Computed values

thermal-mode ALD Ru on Ru(0001) (precursor: Ru(1,3-CHD)(CO)3, co-reactant: (CH3)3CNH2), doses: 10 Pa for 2 s then 100 Pa for 10 s, with 5 s purges, chd: 1,3-cyclohexadiene by a mean-field microkinetic model on RPBE//rev-vdW-DF2 (worse than guessing on published processes) (remark: this model missed its lab check; the model has no sink for the precursor's carbon, so any that stays limits growth; unlimited, CVD-like growth from an endless supply of gas, with solid C favoured; not yet steady) → net per-cycle Ru growth at 300 °C 1700 atoms/nm², net per-cycle Ru growth at 400 °C 270 atoms/nm²